- trigonal HfCo2Cu (space group P3m1, no. 156): PBEsol crystal density 11.19 g/cm^3, average nearest-neighbor distance 2.493 angstrom, a 2.696 angstrom, cell parameter along the c axis 8.485 angstrom, average distance from the Hf site to its 12 nearest neighbors 2.758 angstrom
- trigonal TiSi5C6 (space group P3m1, no. 156): HSE06 theoretical bandgap energy 1.75 eV
- VZr (space group Pm-3m), +2.4% uniaxial strain along [001], other dimensions held: PBEsol density of states N(E) averaged over approximately E_F ± 0.4 eV 1.179 states/eV per atom, max. atomic spin moment m_s 1.690 Bohr magnetons, elastic strain energy 4.623 meV atom⁻¹, uniaxial tensile stress (negative in compression) 3.400 GPa
- trigonal In2PAs (space group P3m1, no. 156): HSE06@PBE theoretical E_g^dir 0.910 eV